Simulation summary

- reaction SiH3Cl* → SiH3* + Cl* on Si-terminated IrSi(011) (axes b < a < c) precovered with 8.9 Cl per nm², surface cell area 1.57 nm²: harmonic transition-state theory on RPBE//rev-vdW-DF2 (remark: the layer rearranges into a higher form than its reference, and a lower one may exist) log10 of the site-normalized backward rate constant in s⁻¹ at unit coverages, 300 °C -4.7, log10 γ (reaction probability per gas-phase collision with the surface, no blocking by the layer, 300 °C) -30.4
- the reaction SiH3CH3* → SiH2CH3* + H* on Si-terminated NbSi2(10-12) precovered with 6.5 Br per nm², 1.53 nm² cell: harmonic transition-state theory on optB88-vdW//rev-vdW-DF2 (remark: the same calculation in rev-vdW-DF2 missed its lab check on clean surfaces' barriers; the surface itself rearranges) log10 of the site-normalized backward rate constant in s⁻¹ at unit coverages, 300 °C 6.7, log10 γ (reaction probability per gas-phase collision with the surface, no blocking by the layer, 300 °C) -8.1
- the reaction NiCl2* → NiCl* + Cl* on Al/Ni-terminated NiAl(110) precovered with 5.3 C2H5 per nm², 0.94 nm² cell: harmonic transition-state theory on RPBE//rev-vdW-DF2 (remark: an adsorbed state may be short-lived; the layer rearranges into a lower form than its reference; the layer has a lower arrangement that the search missed; the saddle has no imaginary mode on a rigid slab; counts from the reactant's rearranged layer; the top may be too high, as its layer is in a higher form than the reactant's) log10 of the site-normalized backward rate constant in s⁻¹ at unit coverages, 300 °C 0.2
- reaction H2O* + F* → HF* + OH* on the Ir(100) surface: harmonic transition-state theory on RPBE//rev-vdW-DF2 (remark: a lower minimum than the products' lies just after the saddle) log10 of the site-normalized backward rate constant in s⁻¹ at unit coverages, 300 °C 9.4